Simulation summary

compound & case & theory & remark & q(E_F = E_VBM), a-In3GaZn2O8 [e] & thermodynamically stable charge state for E_F at the a-In3GaZn2O8 CBM [e] \\
\hline
interstitial oxygen near the interface between amorphous HfO2 and the underlying amorphous In3GaZn2O8 & 1.8 Å into the amorphous In3GaZn2O8 from interface 1, bonded to 1 Hf + 1 O at charge +2, bonded to 1 Hf + 2 Zn at charge -2 & hybrid DFT (HSE06) & one site in one model; shallow levels aren't counted; its depth differs with its charge & 2 & -2 \\